First-principles data

Formula & Case & Method & Remark & Result \\
\hline
(101)-oriented α-cristobalite SiO2 with surface concentrations of 2.4 × 10¹⁴ OSi(CH3)3/cm² and 2.4 × 10¹⁴ OH/cm² & O atom (in a molecule with no bond to the surface; bonded to H and C; donating an H bond to O) of intact adsorbed acetic acid, surface coverage 0.61 nm⁻² & r²SCAN+rVV10 & one of several forms of this termination; at best metastable, as a reacted form is lower & oxygen–hydrogen bond length 0.99 Å; oxygen–carbon bond length 1.33 Å; H-to-acceptor separation in the H bond donated to oxygen 1.71 Å; vertical offset Δz from the highest non-H atom of the pre-adsorption surface -0.9 Å \\
hydroxylated α-Al2O3(0001), with 15.3 bridging OH per nm² & surface O atom (bonded to H and Al, and to Sn of the adsorbate; donating an H bond to O; 0.7 Å above the adsorbate-free surface's top heavy atom) beside intact adsorbed SnF4, coverage 0.73 per nm² & r²SCAN+rVV10 & at best metastable, as a reacted form is lower; a bond of the surface opens & oxygen–hydrogen bond length 0.97 Å; oxygen–aluminum bond length 1.92 Å; substrate–adsorbate bond distance d(O–Sn) 2.15 Å; H-to-acceptor separation in the H bond donated to oxygen 2.27 Å \\